Compound, Case, Functional, Remark, Result
amorphous Al2O3 surface bearing 7.2 OH groups per nm², "reaction Mo(CO)6 → Mo(CO)5* + CO at a full inhibitor layer of hexafluoroacetylacetone (enol) (bound by Hhfac + OH* → C5HO2F6* + H2O; 2.7 per nm²), lateral cell area: 1.11 nm²", r2SCAN+rVV10, "not checked against measurements; from a constrained structure, not a true saddle; one patch of a glass that a learned potential made; the slab has a lower form", TS energy relative to separated reactants 6.36 eV; E_a from the adsorbed state 6.91 eV
methylated amorphous SiO2 with 2.8 Si-CH3/nm² and 1.4 OH/nm² (model of SiOCH), "reaction O-H* + Ru(tmm)(CO)3 → O-Ru(CO)3(tmm·H)* (Ru(tmm)(CO)3 = tricarbonyl(trimethylenemethane)ruthenium) at a full inhibitor layer of butanoic acid (bound by nPrCOOH + OH* → C4H7O2* + H2O; 0.7 per nm²), lateral cell area: 1.45 nm²", ωB97M-V//r2SCAN+rVV10, not checked against measurements; one patch of a glass that a learned potential made; the slab may have a lower form, "TS energy relative to separated reactants 2.15 eV; E_a from the adsorbed state 2.75 eV; TS energy on the inhibited surface relative to that on the uninhibited surface, each at its best site 1.52 eV; adsorbed-product state energy with respect to the isolated reactants 0.96 eV"
amorphous HfO2 surface bearing 6.7 OH groups per nm², "reaction HfCl4 → HfCl3* + Cl* at a full inhibitor layer of hexanethiol (bound by HexSH + OH* → C6H13S* + H2O; 4.2 per nm²), less one molecule per cell,, lateral cell area: 1.19 nm²", HSE06-D3(BJ)//r2SCAN+rVV10, not checked against measurements; an unconfirmed saddle; one patch of a glass that a learned potential made, "TS energy relative to separated reactants -1.18 eV; E_a from the adsorbed state 1.01 eV; TS energy on the inhibited surface relative to that on the uninhibited surface, each at its best site 1.19 eV"
W(110) (clean surface), "reaction Hf(NMe2)4 → Hf(NMe2)3* + NMe2* (Hf(NMe2)4 = tetrakis(dimethylamido)hafnium) at a full inhibitor layer of acetylacetone (enol) (bound by Hacac → C5H7O2* + ½ H2; 2.7 per nm²), lateral cell area: 1.48 nm²", optB88-vdW//r2SCAN+rVV10, "not checked against measurements; an unconfirmed saddle; the inhibitors move aside, over an unknown barrier", "TS energy relative to separated reactants 1.17 eV; E_a from the adsorbed state 2.10 eV; TS energy on the inhibited surface relative to that on the uninhibited surface, each at its best site 4.13 eV"
Cu(111) (clean surface), "reaction Hf(NMe2)4 → Hf(NMe2)3* + NMe2* (Hf(NMe2)4 = tetrakis(dimethylamido)hafnium) at a full inhibitor layer of diethyl sulfide (bound by Et2S → C4H9S* + ½ H2; 2.7 per nm²), lateral cell area: 1.48 nm²", optB88-vdW//r2SCAN+rVV10, "not checked against measurements; from a constrained structure, not a true saddle; the inhibitors move aside, over an unknown barrier", TS energy relative to separated reactants 0.44 eV; E_a from the adsorbed state 1.37 eV
"H/O/TiN(111) with a full O layer on the next-layer N sites and an H:O ratio of 1:3, H sitting on O", "reaction O-H* + MoO2Cl2 → O-MoOCl2(OH)*, lateral cell area: 0.93 nm²", rev-vdW-DF2//r2SCAN+rVV10, r2SCAN+rVV10 missed its lab check on barriers, TS energy relative to separated reactants -0.91 eV
Ru(0001) (clean surface), "reaction Ru(EtCp)2 → C14H17Ru* + H* (by C-H scission; Ru(EtCp)2 = bis(ethylcyclopentadienyl)ruthenium) at a full inhibitor layer of hexamethyldisilazane (bound by SiMe3(NHSiMe3) → Si2C6H18N* + ½ H2; 1.9 per nm²), less one molecule per cell,, lateral cell area: 1.57 nm²", rev-vdW-DF2//r2SCAN+rVV10, not checked against measurements; a higher saddle may lie on the way; other bonds change too, "TS energy relative to separated reactants -0.84 eV; TS energy on the inhibited surface relative to that on the uninhibited surface, each at its best site 0.99 eV"
"amorphous Si3N4 film surface with NH2 and NH site densities of 4.3 and 4.3 nm⁻², respectively", "reaction [C2H3O2]* + Ru(cymene)(chd) → [C2H3O2]Ru(cymene)* + chd (Ru(cymene)(chd) = (1,3-cyclohexadiene)(p-cymene)ruthenium) at a full inhibitor layer of acetic acid (bound by AcOH + NH2* → C2H3O2* + NH3; 4.3 per nm²), lateral cell area: 1.16 nm²", HSE06-D3(BJ)//r2SCAN+rVV10, "not checked against measurements; from a constrained structure, not a true saddle; its edge-sharing tetrahedra may be unusually reactive; one patch of a glass that a learned potential made; the slab has a lower form; the true top may be higher", TS energy relative to separated reactants 2.67 eV; E_a from the adsorbed state 3.65 eV
hydrogenated a-SiCN containing 39 atom % H (Si36N22C28H54 supercell), "reaction Si-H + H2 → Si-H + H2 of one molecule with one Si-H bond, search over bonds of this kind, lowest result", r2SCAN+rVV10, "barely checked against measurements; the glass is a bond-switching model; probably about 0.2 eV too low, to judge by coupled cluster on molecules", transition-state energy relative to the gas-phase molecule and pristine glass 1.80 eV
Si2N2O (amorphous), "reaction Si-N + NH3 → Si-NH2 + H-N of one molecule with one Si-N bond, one site chosen for a low-lying product: 1.87 Å bond, attacked Si with 1 O and 3 N neighbors, leaving N with 3 Si neighbors, angles to the bond 89° and 153°", rev-vdW-DF2 on r2SCAN+rVV10 geometries, "barely checked against measurements; a learned potential made the glass; probably about 0.2 eV too low, to judge by coupled cluster on molecules; the highest of 2 saddles", transition-state energy relative to the gas-phase molecule and pristine glass 0.65 eV; activation energy E_a from the lowest-energy pre-reaction state at the bond 1.01 eV